Simulation summary

ZnPt<sub>5</sub> [C2/m, No. 12] | PET-MAD-S 1.6 (machine-learned potential) | Voigt–Reuss–Hill shear modulus 53.58 GPa | polycrystalline Young's modulus (Hill) 147.6 GPa | isotropic Poisson ratio (VRH) 0.378 | aggregate compressional wave velocity V<sub>P</sub> 3.777 km/s | transverse elastic wave velocity in the polycrystal 1.675 km/s | Debye temperature Θ<sub>D</sub> from the average sound velocity 227.8 K